formula & case & theory & remark & result \\
\hline
gas-phase reaction [InMe]2 → 2 InMe & - & a collision-limit estimate on ωB97M(2)//PBE0-D3(BJ) & not checked against measurements; at the collision or kT/h limit & log10 of the upper limit to the high-pressure-limit rate constant (s⁻¹) at 200 °C 13.0; log10 of the upper limit to the high-pressure-limit rate constant (s⁻¹) at 300 °C 13.1; log10 of the upper limit to the high-pressure-limit rate constant (s⁻¹) at 400 °C 13.1 \\
gas-phase reaction Hf(NMe2)3(OSiH3) → Hf(NMe2)3 + OSiH3 & - & a collision-limit estimate on r2SCAN-D4//PBE0-D3(BJ) & not checked against measurements & log10 of the upper limit to the high-pressure-limit rate constant (s⁻¹) at 200 °C -43.6; log10 of the upper limit to the high-pressure-limit rate constant (s⁻¹) at 300 °C -32.7; log10 of the upper limit to the high-pressure-limit rate constant (s⁻¹) at 400 °C -25.0 \\
gas-phase reaction [CdCl2]2 → 2 CdCl2 & - & a collision-limit estimate on ωB97M-V//PBE0-D3(BJ) & not checked against measurements & log10 of the upper limit to the high-pressure-limit rate constant (s⁻¹) at 200 °C 6.0; log10 of the upper limit to the high-pressure-limit rate constant (s⁻¹) at 300 °C 7.8; log10 of the upper limit to the high-pressure-limit rate constant (s⁻¹) at 400 °C 9.1 \\
gas-phase reaction Cu(acac)(PH3) → Cu(acac) + PH3 & acac: acetylacetonato & a collision-limit estimate on r2SCAN-D4//PBE0-D3(BJ) & not checked against measurements & log10 of the upper limit to the high-pressure-limit rate constant (s⁻¹) at 200 °C -1.3; log10 of the upper limit to the high-pressure-limit rate constant (s⁻¹) at 300 °C 1.8; log10 of the upper limit to the high-pressure-limit rate constant (s⁻¹) at 400 °C 4.0 \\
gas-phase reaction GaCl3(PMe3) → GaCl3 + PMe3 & - & a collision-limit estimate on PBE0-D3(BJ) & not checked against measurements & log10 of the upper limit to the high-pressure-limit rate constant (s⁻¹) at 200 °C 0.8; log10 of the upper limit to the high-pressure-limit rate constant (s⁻¹) at 300 °C 3.9; log10 of the upper limit to the high-pressure-limit rate constant (s⁻¹) at 400 °C 6.0 \\
the gas-phase reaction Ir(allyl)(cod) → Ir(cod) + allyl & cod: 1,5-cyclooctadiene & a collision-limit estimate on r2SCAN-D4//PBE0-D3(BJ) & not checked against measurements & log10 of the upper limit to the high-pressure-limit rate constant (s⁻¹) at 200 °C -20.0; log10 of the upper limit to the high-pressure-limit rate constant (s⁻¹) at 300 °C -13.0; log10 of the upper limit to the high-pressure-limit rate constant (s⁻¹) at 400 °C -8.1 \\
gas-phase reaction Ta(NtBu)(NH2)3 → Ta(NtBu)(NH2)2 + NH2 & - & a collision-limit estimate on CCSD(T)//PBE0-D3(BJ) & not checked against measurements & log10 of the upper limit to the high-pressure-limit rate constant (s⁻¹) at 200 °C -27.7; log10 of the upper limit to the high-pressure-limit rate constant (s⁻¹) at 300 °C -19.7; log10 of the upper limit to the high-pressure-limit rate constant (s⁻¹) at 400 °C -14.0 \\
gas-phase reaction YCp3(AsH3) → YCp3 + AsH3 & - & a collision-limit estimate on CCSD(T)//PBE0-D3(BJ) & not checked against measurements & log10 of the upper limit to the high-pressure-limit rate constant (s⁻¹) at 200 °C 12.9 \\
gas-phase reaction GeH3(NEtMe) → GeH2(NEtMe) + H & - & a collision-limit estimate on ωB97M(2)//PBE0-D3(BJ) & not checked against measurements & log10 of the upper limit to the high-pressure-limit rate constant (s⁻¹) at 200 °C -20.2; log10 of the upper limit to the high-pressure-limit rate constant (s⁻¹) at 300 °C -13.7; log10 of the upper limit to the high-pressure-limit rate constant (s⁻¹) at 400 °C -9.2 \\
the gas-phase reaction TeBr2 → TeBr + Br & - & a collision-limit estimate on ωB97M-V//PBE0-D3(BJ) & not checked against measurements; spin-orbit coupling is treated only roughly & log10 of the upper limit to the high-pressure-limit rate constant (s⁻¹) at 200 °C -5.0; log10 of the upper limit to the high-pressure-limit rate constant (s⁻¹) at 300 °C -1.4; log10 of the upper limit to the high-pressure-limit rate constant (s⁻¹) at 400 °C 1.1 \\
gas-phase reaction TaCl(NH2)4 → TaCl(NH2)3 + NH2 & - & a collision-limit estimate on PBE0-D3(BJ) & not checked against measurements & log10 of the upper limit to the high-pressure-limit rate constant (s⁻¹) at 200 °C -19.3; log10 of the upper limit to the high-pressure-limit rate constant (s⁻¹) at 300 °C -12.6; log10 of the upper limit to the high-pressure-limit rate constant (s⁻¹) at 400 °C -7.9 \\
gas-phase reaction VF3 → VF2 + F & - & a collision-limit estimate on ωB97M-V//PBE0-D3(BJ) & not checked against measurements & log10 of the upper limit to the high-pressure-limit rate constant (s⁻¹) at 200 °C -38.8; log10 of the upper limit to the high-pressure-limit rate constant (s⁻¹) at 300 °C -29.2; log10 of the upper limit to the high-pressure-limit rate constant (s⁻¹) at 400 °C -22.5 \\
the gas-phase reaction BH2Br → BHBr + H & - & a collision-limit estimate on ωB97M-V//PBE0-D3(BJ) & not checked against measurements & log10 of the upper limit to the high-pressure-limit rate constant (s⁻¹) at 200 °C -31.8; log10 of the upper limit to the high-pressure-limit rate constant (s⁻¹) at 300 °C -23.2; log10 of the upper limit to the high-pressure-limit rate constant (s⁻¹) at 400 °C -17.3 \\
gas-phase reaction BCl2(NC4H8) → BCl2 + NC4H8 & NC4H8: pyrrolidino & a collision-limit estimate on r2SCAN-D4//PBE0-D3(BJ) & not checked against measurements & log10 of the upper limit to the high-pressure-limit rate constant (s⁻¹) at 200 °C -33.5; log10 of the upper limit to the high-pressure-limit rate constant (s⁻¹) at 300 °C -24.2; log10 of the upper limit to the high-pressure-limit rate constant (s⁻¹) at 400 °C -17.7 \\
gas-phase reaction YCl2 → YCl + Cl & - & a collision-limit estimate on ωB97M-V//PBE0-D3(BJ) & not checked against measurements & log10 of the upper limit to the high-pressure-limit rate constant (s⁻¹) at 200 °C -37.2; log10 of the upper limit to the high-pressure-limit rate constant (s⁻¹) at 300 °C -28.0; log10 of the upper limit to the high-pressure-limit rate constant (s⁻¹) at 400 °C -21.6 \\
gas-phase reaction SnHCl3 → SnCl3 + H & - & a collision-limit estimate on ωB97M-V//PBE0-D3(BJ) & not checked against measurements & log10 of the upper limit to the high-pressure-limit rate constant (s⁻¹) at 200 °C -15.4; log10 of the upper limit to the high-pressure-limit rate constant (s⁻¹) at 300 °C -9.8; log10 of the upper limit to the high-pressure-limit rate constant (s⁻¹) at 400 °C -5.9 \\
gas-phase reaction GaH2(OH) → GaH2 + OH & - & a collision-limit estimate on ωB97M(2)//PBE0-D3(BJ) & not checked against measurements & log10 of the upper limit to the high-pressure-limit rate constant (s⁻¹) at 200 °C -32.9; log10 of the upper limit to the high-pressure-limit rate constant (s⁻¹) at 300 °C -24.1; log10 of the upper limit to the high-pressure-limit rate constant (s⁻¹) at 400 °C -17.9 \\
gas-phase reaction Ga(NCO)3 → Ga(NCO)2 + NCO & - & a collision-limit estimate on r2SCAN-D4//PBE0-D3(BJ) & not checked against measurements & log10 of the upper limit to the high-pressure-limit rate constant (s⁻¹) at 200 °C -24.2; log10 of the upper limit to the high-pressure-limit rate constant (s⁻¹) at 300 °C -16.7; log10 of the upper limit to the high-pressure-limit rate constant (s⁻¹) at 400 °C -11.4 \\
the gas-phase reaction SnMe3(OiPr) → SnMe3 + OiPr & - & a collision-limit estimate on ωB97M(2)//PBE0-D3(BJ) & not checked against measurements & log10 of the upper limit to the high-pressure-limit rate constant (s⁻¹) at 200 °C -20.3; log10 of the upper limit to the high-pressure-limit rate constant (s⁻¹) at 300 °C -13.4; log10 of the upper limit to the high-pressure-limit rate constant (s⁻¹) at 400 °C -8.5 \\
gas-phase reaction Hf(NMe2)3(NEtMe) → Hf(NMe2)3 + NEtMe & - & a collision-limit estimate on CCSD(T)//PBE0-D3(BJ) & not checked against measurements & log10 of the upper limit to the high-pressure-limit rate constant (s⁻¹) at 200 °C -24.0; log10 of the upper limit to the high-pressure-limit rate constant (s⁻¹) at 300 °C -16.4; log10 of the upper limit to the high-pressure-limit rate constant (s⁻¹) at 400 °C -11.0 \\
gas-phase reaction Cu(EtCp) → Cu + EtCp & - & a collision-limit estimate on PBE0-D3(BJ) & not checked against measurements & log10 of the upper limit to the high-pressure-limit rate constant (s⁻¹) at 200 °C -5.1; log10 of the upper limit to the high-pressure-limit rate constant (s⁻¹) at 300 °C -1.3; log10 of the upper limit to the high-pressure-limit rate constant (s⁻¹) at 400 °C 1.3 \\
the gas-phase reaction CrI → Cr + I & - & a collision-limit estimate on CCSD(T)//PBE0-D3(BJ) & not checked against measurements & log10 of the upper limit to the high-pressure-limit rate constant (s⁻¹) at 200 °C -14.3; log10 of the upper limit to the high-pressure-limit rate constant (s⁻¹) at 300 °C -9.4; log10 of the upper limit to the high-pressure-limit rate constant (s⁻¹) at 400 °C -5.9 \\
gas-phase reaction HfCl3(NiPr2) → HfCl3 + NiPr2 & - & a collision-limit estimate on CCSD(T)//PBE0-D3(BJ) & not checked against measurements & log10 of the upper limit to the high-pressure-limit rate constant (s⁻¹) at 200 °C -26.1; log10 of the upper limit to the high-pressure-limit rate constant (s⁻¹) at 300 °C -18.0; log10 of the upper limit to the high-pressure-limit rate constant (s⁻¹) at 400 °C -12.4 \\
the gas-phase reaction Y(NCO)3 → Y(NCO)2 + NCO & - & a collision-limit estimate on ωB97M-V//PBE0-D3(BJ) & not checked against measurements & log10 of the upper limit to the high-pressure-limit rate constant (s⁻¹) at 200 °C -38.1; log10 of the upper limit to the high-pressure-limit rate constant (s⁻¹) at 300 °C -28.2; log10 of the upper limit to the high-pressure-limit rate constant (s⁻¹) at 400 °C -21.2 \\
gas-phase reaction Ti(NMe2)2(OH)2 → Ti(NMe2)(OH)2 + NMe2 & - & a collision-limit estimate on PBE0-D3(BJ) & not checked against measurements & log10 of the upper limit to the high-pressure-limit rate constant (s⁻¹) at 200 °C -12.2; log10 of the upper limit to the high-pressure-limit rate constant (s⁻¹) at 300 °C -6.7; log10 of the upper limit to the high-pressure-limit rate constant (s⁻¹) at 400 °C -2.8 \\
gas-phase reaction HfH(OMe)3 → Hf(OMe)3 + H & - & a collision-limit estimate on ωB97M-V//PBE0-D3(BJ) & not checked against measurements & log10 of the upper limit to the high-pressure-limit rate constant (s⁻¹) at 200 °C -19.1; log10 of the upper limit to the high-pressure-limit rate constant (s⁻¹) at 300 °C -12.5; log10 of the upper limit to the high-pressure-limit rate constant (s⁻¹) at 400 °C -7.9 \\
gas-phase reaction TaCl4(dmae) → TaCl4 + dmae & dmae: 2-dimethylaminoethoxo & a collision-limit estimate on CCSD(T)//PBE0-D3(BJ) & not checked against measurements & log10 of the upper limit to the high-pressure-limit rate constant (s⁻¹) at 200 °C -33.2; log10 of the upper limit to the high-pressure-limit rate constant (s⁻¹) at 300 °C -23.7; log10 of the upper limit to the high-pressure-limit rate constant (s⁻¹) at 400 °C -17.1 \\
gas-phase reaction TaF5(PMe3) → TaF5 + PMe3 & - & a collision-limit estimate on CCSD(T)//PBE0-D3(BJ) & not checked against measurements & log10 of the upper limit to the high-pressure-limit rate constant (s⁻¹) at 200 °C 4.0; log10 of the upper limit to the high-pressure-limit rate constant (s⁻¹) at 300 °C 6.3; log10 of the upper limit to the high-pressure-limit rate constant (s⁻¹) at 400 °C 7.9 \\
gas-phase reaction BiMe2(NEt2) → BiMe2 + NEt2 & - & a collision-limit estimate on ωB97M(2)//PBE0-D3(BJ) & not checked against measurements & log10 of the upper limit to the high-pressure-limit rate constant (s⁻¹) at 200 °C -0.5; log10 of the upper limit to the high-pressure-limit rate constant (s⁻¹) at 300 °C 3.0; log10 of the upper limit to the high-pressure-limit rate constant (s⁻¹) at 400 °C 5.4 \\
gas-phase reaction Ti(iPr)4 → Ti(iPr)3 + iPr & - & a collision-limit estimate on r2SCAN-D4//PBE0-D3(BJ) & not checked against measurements & log10 of the upper limit to the high-pressure-limit rate constant (s⁻¹) at 200 °C -5.3; log10 of the upper limit to the high-pressure-limit rate constant (s⁻¹) at 300 °C -0.9; log10 of the upper limit to the high-pressure-limit rate constant (s⁻¹) at 400 °C 2.2 \\
gas-phase reaction [ZnBr2]2 → 2 ZnBr2 & - & a collision-limit estimate on PBE0-D3(BJ) & not checked against measurements & log10 of the upper limit to the high-pressure-limit rate constant (s⁻¹) at 200 °C 7.0; log10 of the upper limit to the high-pressure-limit rate constant (s⁻¹) at 300 °C 8.7; log10 of the upper limit to the high-pressure-limit rate constant (s⁻¹) at 400 °C 9.9 \\
the gas-phase reaction AgCl(vtms) → AgCl + SiMe3(vinyl) & vtms: vinyltrimethylsilane & a collision-limit estimate on PBE0-D3(BJ) & not checked against measurements & log10 of the upper limit to the high-pressure-limit rate constant (s⁻¹) at 200 °C 3.6; log10 of the upper limit to the high-pressure-limit rate constant (s⁻¹) at 300 °C 6.1; log10 of the upper limit to the high-pressure-limit rate constant (s⁻¹) at 400 °C 7.9 \\